bare W(110), reaction [C4H9S]* + Mo(NMe2)4 → NMe2* + [C4H9S]Mo(NMe2)3 (Mo(NMe2)4 = tetrakis(dimethylamido)molybdenum) at a full inhibitor layer of butanethiol (bound by BuSH → C4H9S* + ½ H2; 6.1 per nm²), less one molecule per cell,, 1.48 nm² cell, gas at 10 Pa by transition-state theory on r²SCAN+rVV10 (remark: not checked against measurements; from a constrained structure, not a true saddle; the final products' energy is unknown; the reference layer relaxed to a lower form; with estimated vibrations) -> log10 of the net rate per site in s⁻¹ at 150 °C, ignoring competing reactions -63.6, log10 of the net rate per site in s⁻¹ at 250 °C, ignoring competing reactions -52.6, log10 of the net rate per site in s⁻¹ at 350 °C, ignoring competing reactions -45.1
methylated amorphous SiO₂ as a model for SiOCH, with 2.8 Si–CH₃ nm⁻² and 1.4 OH nm⁻², reaction O-H* + Co(iPr-amd)2 → O-Co(iPr-amd)* + HiPr-amd (Co(iPr-amd)2 = bis(N,N'-diisopropylacetamidinato)cobalt) at a full inhibitor layer of (dimethylamino)trimethylsilane (bound by SiMe3(NMe2) + H* → SiC3H9* + C2H7N; 0.7 per nm²), in-plane cell area 1.45 nm², pressure of the gas 10 Pa by transition-state theory on HSE06-D3(BJ)//r²SCAN+rVV10 (remark: not checked against measurements; from a constrained structure, not a true saddle; its electronic state is in doubt; one patch of a glass that a learned potential made; the slab may have a lower form; with estimated vibrations) -> log10 of the net rate per site in s⁻¹ at 150 °C, ignoring competing reactions -2.4, log10 of the net rate per site in s⁻¹ at 250 °C, ignoring competing reactions -1.9, log10 of the net rate per site in s⁻¹ at 350 °C, ignoring competing reactions -2.0
a-HfO₂ with an OH site density of 6.7 sites/nm², reaction C2H5* + H2O → C2H6O + H* at a full inhibitor layer of iodoethane (bound by EtI → C2H5* + I*; 1.7 per nm²), in-plane cell area 1.19 nm², pressure of the gas 10 Pa by transition-state theory on HSE06-D3(BJ)//r²SCAN+rVV10 (remark: r2SCAN+rVV10 missed its lab check on layers' densities and losses; one patch of a glass that a learned potential made; other bonds change too) -> log10 of the net rate per site in s⁻¹ at 150 °C, ignoring competing reactions -16.3, log10 of the net rate per site in s⁻¹ at 250 °C, ignoring competing reactions -13.0, log10 of the net rate per site in s⁻¹ at 350 °C, ignoring competing reactions -10.8, log10 of the net rate per site in s⁻¹ at 450 °C, ignoring competing reactions -9.2
TiN (100), bare, reaction [C4H9S]* + NiCp2 → C5H5* + [C4H9S]Ni(C5H5) (NiCp2 = bis(cyclopentadienyl)nickel) at a full inhibitor layer of butanethiol (bound by BuSH → C4H9S* + ½ H2; 5.6 per nm²), in-plane cell area 1.78 nm², pressure of the gas 10 Pa by transition-state theory on r²SCAN+rVV10 (remark: not checked against measurements; from a constrained structure, not a true saddle; the final products' energy is unknown; the reference layer relaxed to a lower form; with estimated vibrations) -> log10 of the net rate per site in s⁻¹ at 150 °C, ignoring competing reactions -59.8, log10 of the net rate per site in s⁻¹ at 250 °C, ignoring competing reactions -48.3, log10 of the net rate per site in s⁻¹ at 350 °C, ignoring competing reactions -40.5
bare Ru(0001), reaction MoO2Cl2 → MoO2Cl* + Cl* at a full inhibitor layer of butanal (bound by butanal → C4H7O* + ½ H2; 3.8 per nm²), 1.57 nm² cell, gas at 10 Pa by transition-state theory on rev-vdW-DF2//r²SCAN+rVV10 (remark: not checked against measurements; from a constrained structure, not a true saddle; no saddle was found; the product can fall back, so it assumes a further step that takes 1 s; with estimated vibrations) -> log10 of the net rate per site in s⁻¹ at 250 °C, ignoring competing reactions -3.0, log10 of the net rate per site in s⁻¹ at 400 °C, ignoring competing reactions -5.4, log10 of the net rate per site in s⁻¹ at 550 °C, ignoring competing reactions -6.8
bare Cu(111) surface, reaction C6H5S* + H2 → PhSH + H* at a full inhibitor layer of benzenethiol (bound by PhSH → C6H5S* + ½ H2; 5.4 per nm²), in-plane cell area 1.48 nm², pressure of the gas 10 Pa by transition-state theory on optB88-vdW//r²SCAN+rVV10 (remark: r2SCAN+rVV10 missed its lab check on layers' densities and losses; a higher saddle may lie on the way; may be too slow, as its settled product isn't used; the loss may only thin the layer) -> log10 of the net rate per site in s⁻¹ at 150 °C, ignoring competing reactions -8.8, log10 of the net rate per site in s⁻¹ at 250 °C, ignoring competing reactions -6.5, log10 of the net rate per site in s⁻¹ at 350 °C, ignoring competing reactions -4.9, log10 of the net rate per site in s⁻¹ at 450 °C, ignoring competing reactions -3.8